Formula & Space group & Case & Method & Remark & Result \\
\hline
beryllium mercury sulfide (BeHg$_{3}$S$_{4}$) & No. 215 & +2.4% biaxial strain in the (001) plane & DFT-HSE06 & - & calculated minimum vertical band gap 1.403 eV; direction-averaged hole mass m$_{h}$ (harmonic mean) 0.864 m0; elastic strain energy 5.347 meV per atom; mean in-plane stress σ$_{∥}$ (positive = tensile) 1.654 GPa \\
rubidium copper gold oxide (Rb$_{4}$CuAu$_{3}$O$_{8}$) & No. 8 & at 0.5 GPa & DFT-HSE06 & - & maximum distance from Rb to its first-shell neighbors 3.111 angstrom; volume strain ε$_{V}$ -2.243 % \\
Bi$_{2}$GaS$_{6}$Sb & No. 160 & - & r2SCAN+D3(BJ) & doubtful & electron band mass 0.33 m0 \\
Na-Hg-Ca-Bi compound Na$_{2}$Hg$_{2}$CaBi$_{2}$ & No. 166 & +1% biaxial strain in the (0001) plane & DFT-HSE06 & - & calculated band-gap energy 0.00 eV \\
digallium pentatelluride & No. 87 & +2% uniaxial strain along [100] & DFT-r2SCAN & - & volume 33.4 Å³/atom \\
Nb-Zr-In-Al compound NbZrInAl & No. 99 & - & PET-OMAD-S (machine-learned potential) & - & lowest optical phonon frequency at Γ (imaginary shown as negative) 104.7 cm⁻¹ \\
In$_{4}$NSb$_{3}$ & No. 160 & at 4.5 GPa & DFT-PBEsol & - & near-Fermi-level density of states (DOS, window half-width ≈ 0.2 eV) 0.212 states/eV per atom \\
BaSmPt4 & F-43m & - & optPBE-vdW & - & enthalpy of formation -0.89 eV/atom \\
Mg-Fe-Pd compound MgFePd$_{6}$ & No. 42 & - & vdW-DF2 & - & near-Fermi-level density of states (DOS, window half-width ≈ 0.4 eV) 0.936 states/eV per atom; spin polarisation near the Fermi level -28.23 %; maximum atom-resolved spin moment 3.131 μB \\
C$_{2}$N$_{2}$Se$_{2}$Zn & No. 14 & - & DFT-r2SCAN & - & electron band mass 1.13 m0 \\
hafnium iron germanide (HfFe$_{2}$Ge) & No. 225 & - & TASK & doubtful & electron band mass 1.46 m0 \\
rhombohedral elemental sulfur & - & at 0.5 GPa & rev-vdW-DF2 & - & lowest optical phonon frequency at Γ (imaginary shown as negative) 105.5 cm⁻¹ \\